{"formula": "ZnSc4N3", "sg": "P63/mmc", "xc": "HSE06", "calculated band gap [eV]": 0.0}
{"formula": "C₁₁H₂₀N₂O", "sg": "P2₁, monoclinic", "xc": "r2SCAN+rVV10", "mean Bader charge (C) [e]": 0.31, "mean Bader charge (H) [e]": 0.01, "mean Bader charge (O) [e]": -1.25, "mean Bader charge (N) [e]": -1.21}